DFT results

Ag2Sr5O8 (I4/mmm, #139) (temperature: 300, mass of: Ag, mass: 300.0) was studied in Boltzmann equation in r2SCAN, with Ag's mass set to 300, where its relative coherence contribution to the lattice thermal conductivity at 300 K (BTE, r2SCAN, one element's mass changed) equals 7.78 %, its r2SCAN BTE 4ph share of heat-carrying phonon scattering at T = 300 K with mass substitution on one element equals 10.6 %, its phonon MFP at 50% κ_L accumulation at 300 K from the r2SCAN BTE with the atomic mass of one element modified equals 25.7 nm, its κ_L along a at 300 K (BTE, r2SCAN, one element's mass modified) equals 4.82 W/mK, its phonon thermal conductivity along the b axis at T = 300 K from r²SCAN Boltzmann transport calculations with the mass of one atomic species modified equals 4.82 W/mK and its κ_L along c at 300 K (r2SCAN BTE, mass of one atomic species changed) equals 5.13 W/mK.

Within Boltzmann equation in r2SCAN, with Te's mass set to 96, Y6TeO12 (R-3, #148) (temperature: 300, mass of: Te, mass: 96.0) is found to have a relative coherence contribution to the lattice thermal conductivity at 300 K (BTE, r2SCAN, one element's mass changed) of 6.77 %, a r2SCAN BTE 4ph share of heat-carrying phonon scattering at T = 300 K with mass substitution on one element of 6.3 %, a phonon MFP at 50% κ_L accumulation at 300 K from the r2SCAN BTE with the atomic mass of one element modified of 49.0 nm, a κ_L along a at 300 K (BTE, r2SCAN, one element's mass modified) of 5.69 W/mK, a phonon thermal conductivity along the b axis at T = 300 K from r²SCAN Boltzmann transport calculations with the mass of one atomic species modified of 5.69 W/mK and a κ_L along c at 300 K (r2SCAN BTE, mass of one atomic species changed) of 7.43 W/mK.

Within Boltzmann equation in r2SCAN, with Zn's mass set to 28, wurtsalt ZrZnN2 (temperature: 300, grain: 2, mass of: Zn, mass: 28.0) is found to have a relative coherence contribution to the lattice thermal conductivity at 300 K (BTE, r2SCAN, one element's mass changed) of 3.00 %, a r2SCAN BTE 4ph share of heat-carrying phonon scattering at T = 300 K with mass substitution on one element of 9.0 %, a phonon MFP at 50% κ_L accumulation at 300 K from the r2SCAN BTE with the atomic mass of one element modified of 44.2 nm, a κ_L along a at 300 K (BTE, r2SCAN, one element's mass modified) of 9.89 W/mK, a phonon thermal conductivity along the b axis at T = 300 K from r²SCAN Boltzmann transport calculations with the mass of one atomic species modified of 9.89 W/mK and a κ_L along c at 300 K (r2SCAN BTE, mass of one atomic species changed) of 9.05 W/mK.

Au2InGaO4 (P-3m1) (temperature: 300, mass of: Au, mass: 63.5) was studied in Boltzmann equation in r2SCAN, with Au's mass set to 63.5, where its relative coherence contribution to the lattice thermal conductivity at 300 K (BTE, r2SCAN, one element's mass changed) equals 1.70 %, its r2SCAN BTE 4ph share of heat-carrying phonon scattering at T = 300 K with mass substitution on one element equals 9.8 %, its phonon MFP at 50% κ_L accumulation at 300 K from the r2SCAN BTE with the atomic mass of one element modified equals 69.2 nm, its κ_L along a at 300 K (BTE, r2SCAN, one element's mass modified) equals 10.29 W/mK, its phonon thermal conductivity along the b axis at T = 300 K from r²SCAN Boltzmann transport calculations with the mass of one atomic species modified equals 10.29 W/mK and its κ_L along c at 300 K (r2SCAN BTE, mass of one atomic species changed) equals 20.90 W/mK.

Within Boltzmann equation in r2SCAN+rVV10, with Sn's mass set to 207.2, Sn2CdBeAs4 (I-42m, #121) (temperature: 300, mass of: Sn, mass: 207.2) is found to have a relative coherence contribution to the lattice thermal conductivity at 300 K (BTE, r2SCAN, one element's mass changed) of 0.51 %, a r2SCAN BTE 4ph share of heat-carrying phonon scattering at T = 300 K with mass substitution on one element of 14.2 %, a phonon MFP at 50% κ_L accumulation at 300 K from the r2SCAN BTE with the atomic mass of one element modified of 193.8 nm, a κ_L along a at 300 K (BTE, r2SCAN, one element's mass modified) of 14.33 W/mK, a phonon thermal conductivity along the b axis at T = 300 K from r²SCAN Boltzmann transport calculations with the mass of one atomic species modified of 14.33 W/mK and a κ_L along c at 300 K (r2SCAN BTE, mass of one atomic species changed) of 11.47 W/mK.

Within Boltzmann equation in r2SCAN, with Ge's mass set to 118.7, Ca2Ge3O8 (C2/m, #12) (temperature: 300, mass of: Ge, mass: 118.7) is found to have a relative coherence contribution to the lattice thermal conductivity at 300 K (BTE, r2SCAN, one element's mass changed) of 6.11 %, a r2SCAN BTE 4ph share of heat-carrying phonon scattering at T = 300 K with mass substitution on one element of 6.6 %, a phonon MFP at 50% κ_L accumulation at 300 K from the r2SCAN BTE with the atomic mass of one element modified of 54.0 nm, a κ_L along a at 300 K (BTE, r2SCAN, one element's mass modified) of 6.76 W/mK, a phonon thermal conductivity along the b axis at T = 300 K from r²SCAN Boltzmann transport calculations with the mass of one atomic species modified of 5.70 W/mK and a κ_L along c at 300 K (r2SCAN BTE, mass of one atomic species changed) of 9.05 W/mK.

Cu2SiO3 (Cmc21, #36) (temperature: 300, mass of: Si, mass: 72.6) was studied in Boltzmann equation in r2SCAN, with Si's mass set to 72.6, where its relative coherence contribution to the lattice thermal conductivity at 300 K (BTE, r2SCAN, one element's mass changed) equals 9.97 %, its r2SCAN BTE 4ph share of heat-carrying phonon scattering at T = 300 K with mass substitution on one element equals 20.6 %, its phonon MFP at 50% κ_L accumulation at 300 K from the r2SCAN BTE with the atomic mass of one element modified equals 6.6 nm, its κ_L along a at 300 K (BTE, r2SCAN, one element's mass modified) equals 4.72 W/mK, its phonon thermal conductivity along the b axis at T = 300 K from r²SCAN Boltzmann transport calculations with the mass of one atomic species modified equals 2.69 W/mK and its κ_L along c at 300 K (r2SCAN BTE, mass of one atomic species changed) equals 2.99 W/mK.

Cd2AgBS4 (Pmn21, #31) (temperature: 300, mass of: Cd, mass: 200.6) was studied in Boltzmann equation in r2SCAN, with Cd's mass set to 200.6, where its relative coherence contribution to the lattice thermal conductivity at 300 K (BTE, r2SCAN, one element's mass changed) equals 6.71 %, its r2SCAN BTE 4ph share of heat-carrying phonon scattering at T = 300 K with mass substitution on one element equals 17.4 %, its phonon MFP at 50% κ_L accumulation at 300 K from the r2SCAN BTE with the atomic mass of one element modified equals 77.2 nm, its κ_L along a at 300 K (BTE, r2SCAN, one element's mass modified) equals 1.41 W/mK, its phonon thermal conductivity along the b axis at T = 300 K from r²SCAN Boltzmann transport calculations with the mass of one atomic species modified equals 1.34 W/mK and its κ_L along c at 300 K (r2SCAN BTE, mass of one atomic species changed) equals 1.57 W/mK.

Within Boltzmann equation in r2SCAN+rVV10, with Zn's mass set to 24.3, ZnMg2P2 (P3m1, #156) (temperature: 300, mass of: Zn, mass: 24.3) is found to have a relative coherence contribution to the lattice thermal conductivity at 300 K (BTE, r2SCAN, one element's mass changed) of 9.76 %, a r2SCAN BTE 4ph share of heat-carrying phonon scattering at T = 300 K with mass substitution on one element of 14.3 %, a phonon MFP at 50% κ_L accumulation at 300 K from the r2SCAN BTE with the atomic mass of one element modified of 13.3 nm, a κ_L along a at 300 K (BTE, r2SCAN, one element's mass modified) of 3.24 W/mK, a phonon thermal conductivity along the b axis at T = 300 K from r²SCAN Boltzmann transport calculations with the mass of one atomic species modified of 3.24 W/mK and a κ_L along c at 300 K (r2SCAN BTE, mass of one atomic species changed) of 1.98 W/mK.

Within Boltzmann equation in r2SCAN, with La's mass set to 45, Pd2La2O7 (Fd-3m, #227) (temperature: 300, mass of: La, mass: 45.0) is found to have a relative coherence contribution to the lattice thermal conductivity at 300 K (BTE, r2SCAN, one element's mass changed) of 5.61 %, a r2SCAN BTE 4ph share of heat-carrying phonon scattering at T = 300 K with mass substitution on one element of 4.5 %, a phonon MFP at 50% κ_L accumulation at 300 K from the r2SCAN BTE with the atomic mass of one element modified of 80.6 nm, a κ_L along a at 300 K (BTE, r2SCAN, one element's mass modified) of 10.61 W/mK, a phonon thermal conductivity along the b axis at T = 300 K from r²SCAN Boltzmann transport calculations with the mass of one atomic species modified of 10.61 W/mK and a κ_L along c at 300 K (r2SCAN BTE, mass of one atomic species changed) of 10.61 W/mK.

BeHgTe2 (I-42d, #122) (temperature: 300, mass of: Hg, mass: 65.4) was studied in Boltzmann equation in r2SCAN, with Hg's mass set to 65.4, where its relative coherence contribution to the lattice thermal conductivity at 300 K (BTE, r2SCAN, one element's mass changed) equals 3.08 %, its r2SCAN BTE 4ph share of heat-carrying phonon scattering at T = 300 K with mass substitution on one element equals 20.8 %, its phonon MFP at 50% κ_L accumulation at 300 K from the r2SCAN BTE with the atomic mass of one element modified equals 74.1 nm, its κ_L along a at 300 K (BTE, r2SCAN, one element's mass modified) equals 3.52 W/mK, its phonon thermal conductivity along the b axis at T = 300 K from r²SCAN Boltzmann transport calculations with the mass of one atomic species modified equals 3.52 W/mK and its κ_L along c at 300 K (r2SCAN BTE, mass of one atomic species changed) equals 2.96 W/mK.

Within Boltzmann equation in r2SCAN, with Ca's mass set to 137, Nb2CaO4 (Pbcm, #57) (temperature: 300, mass of: Ca, mass: 137.0) is found to have a relative coherence contribution to the lattice thermal conductivity at 300 K (BTE, r2SCAN, one element's mass changed) of 1.15 %, a r2SCAN BTE 4ph share of heat-carrying phonon scattering at T = 300 K with mass substitution on one element of 2.9 %, a phonon MFP at 50% κ_L accumulation at 300 K from the r2SCAN BTE with the atomic mass of one element modified of 36.6 nm, a κ_L along a at 300 K (BTE, r2SCAN, one element's mass modified) of 30.16 W/mK, a phonon thermal conductivity along the b axis at T = 300 K from r²SCAN Boltzmann transport calculations with the mass of one atomic species modified of 7.99 W/mK and a κ_L along c at 300 K (r2SCAN BTE, mass of one atomic species changed) of 28.79 W/mK.